Q: What does r²SCAN give for the (021) surface of MnFe4Ga in P-1?
A: The surface energy is 2.04 J/m2.

Q: What does r²SCAN give for the (10-10) surface plane of colquiriite-type LiCaCoF6 (non-spin-polarized)?
A: The surface energy is 0.63 J/m2.

Q: What does r2SCAN+rVV10 give for the (331) surface plane of half-Heusler LiMgP in F-43m, #216?
A: The surface energy is 0.92 J/m2.

Q: What does r²SCAN give for the (1-11) surface plane of švenekite (calcium dihydrogen arsenate)?
A: The surface energy is 0.45 J/m2.

Q: What does r²SCAN give for the (013) surface plane of BaIn2 in Imma, #74?
A: The surface energy is 0.64 J/m2.

Q: What does r2SCAN+D4 give for the (201) surface plane of cyanuric chloride in C2/c, #15?
A: The surface energy is 0.12 J/m2.

Task: estimate the r²SCAN result for the (110) surface plane of LiAlTiO4 in Imma, #74 (remark: may be polar).
Answer: surface energy 1.34 J/m2

Q: What does r2SCAN+rVV10 give for the (211) surface plane of In2SnS in I-42d, #122?
A: The surface energy is 0.60 J/m2.

Task: estimate the r²SCAN result for the (010) surface plane of V12FeGe3 in Pmmm, #47.
Answer: surface energy 2.38 J/m2

Q: What does r2SCAN+rVV10 give for the (011) surface plane of RaBrCl in Pnma, #62?
A: The surface energy is 0.33 J/m2.

Q: What does r²SCAN give for the (111) surface of NaFeAlH6 in F-43m (no spin)?
A: The surface energy is 0.14 J/m2.

Q: What does r²SCAN give for the (101) surface plane of Ti10CoAs5 in I422, #97?
A: The surface energy is 1.73 J/m2.